PET-OMat-S (machine-learned potential) gives a Bi dopant on a Sb site in pyrite-type AuSb2 (1 in 16) a substitution energy of 0.0 eV.

MACE-MPA-0 (machine-learned potential) predicts that a Sn dopant on an In site in tetragonal Y2InN3 (I4/mmm, no. 139) (1 in 5) has a substitution energy of 0.2 eV.

LDA predicts that a P dopant on a Se site (site 2 of 3) in trigonal Zn2SeTe (P3m1, no. 156) (1 in 9) has a substitution energy of 1.5 eV.

MACE-MPA-0 (machine-learned potential) gives a Br dopant on a Se site (next to 2 Hf and 1 Ta) in monoclinic HfTaSe2Te2 (Pm, no. 6) (1 in 8) (remark: doubtful: it includes the strain energy of another functional's geometry) a substitution energy of 0.1 eV.

LDA predicts that a Ta dopant on a Zr site in cubic BaZrO3 (Pm-3m, no. 221) (1 in 7) has a substitution energy of 2.0 eV.

AM05 gives a P dopant on a Ge site in tetragonal SnSiGe2 (P-4m2, no. 115) (1 in 16) (remark: doubtful: it includes the strain energy of another functional's geometry) a substitution energy of 0.3 eV.

PET-MAD-S 1.6 (machine-learned potential) predicts that a B dopant on a Si site (site 1 of 7) in monoclinic GeSi7 (Pm, no. 6) (1 in 28) has a substitution energy of 0.6 eV.

r2SCAN predicts that an In dopant on a Ge site (4-fold site) in orthorhombic Ge3Si3N8 (Imm2, no. 44) (1 in 6) has a substitution energy of 2.9 eV.

r²SCAN+D3(BJ) gives Cl substituting for S (site 2 of 3) in Cd4S3Te (P3m1) (1 in 12) (remark: doubtful: it includes the strain energy of another functional's geometry) a substitution energy of 0.7 eV.

LDA predicts that a Ti dopant on an Al site (next to 1 Ag and 11 Al) in monoclinic AgAl5 (P2/m, no. 10) (1 in 30) (remark: doubtful) has a substitution energy of -0.9 eV.

PET-OMat-S+D3(BJ) (machine-learned potential) gives Si substituting for Ga (next to 1 In and 3 Te) in InGaSeTe (P3m1) (1 in 8) a substitution energy of 1.1 eV.

LDA gives a Sb dopant on a Se site (site 1 of 2) in trigonal Al4TeSe2S (P3m1, no. 156) (1 in 8) (remark: doubtful: it includes the strain energy of another functional's geometry) a substitution energy of 2.4 eV.

PET-OMAD-S (machine-learned potential) predicts that a Se dopant on a Te site in tetragonal CdHgTe2 (P-4m2, no. 115) (1 in 16) has a substitution energy of -0.2 eV.

PET-OMat-S (machine-learned potential) predicts that Bi substituting for Sn (site 3 of 3) in Sn3Ge2SiN8 (Pm) (1 in 9) has a substitution energy of 2.6 eV.

PET-MAD-S 1.6 (machine-learned potential) gives P substituting for Se (next to 1 Pt and 2 Sn) in SnPtS2Se2 (Pm) (1 in 8) (remark: doubtful: it includes the strain energy of another functional's geometry) a substitution energy of 1.5 eV.

PBE predicts that a Zn dopant on an In site (next to 9 In and 3 Sn) in trigonal Ag3In3Sn2 (P3m1, no. 156) (1 in 12) (remark: doubtful: it includes the strain energy of another functional's geometry) has a substitution energy of 0.3 eV.

SevenNet-0 (machine-learned potential) predicts that a Na dopant on a K site in monoclinic K2SnCl6 (1 in 8) has a substitution energy of 0.6 eV.

LDA gives a Bi dopant on a Te site (site 3 of 3) in trigonal Mo2STe3 (P3m1, no. 156) (1 in 12) a substitution energy of 0.9 eV.

PBE gives F substituting for O (next to 2 Ti) in Ba3TaTi2O9 (P-3m1) (1 in 18) a substitution energy of -0.1 eV.

MACE-MPA-0 (machine-learned potential) gives a P dopant on a S site (site 4 of 5) in 15R-ZnS (1 in 20) a substitution energy of 1.6 eV.

PBE predicts that a Sb dopant on a Ge site (site 5 of 7) in trigonal SiGe7 (P3m1, no. 156) (1 in 28) (remark: doubtful: it includes the strain energy of another functional's geometry) has a substitution energy of 0.6 eV.

PET-OMAD-S (machine-learned potential) gives a Zn dopant on a Si site in cubic CoNi3Si8 (Pm-3m, no. 221) (1 in 16) a substitution energy of 0.2 eV.

PBE+D3(BJ) gives a Pb dopant on a Ga site (site 2 of 2) in orthorhombic Ga3AlP4 (Amm2, no. 38) (1 in 12) (remark: doubtful: it includes the strain energy of another functional's geometry) a substitution energy of 2.4 eV.

LDA gives a P dopant on a Ge site (3-fold site) in trigonal SnSi2CGe2 (P3m1, no. 156) (under -2% of biaxial strain in the (0001) plane (on the ordered crystal's own axes), 1 in 8) (remark: doubtful: it includes the strain energy of another functional's geometry) a substitution energy of 0.0 eV.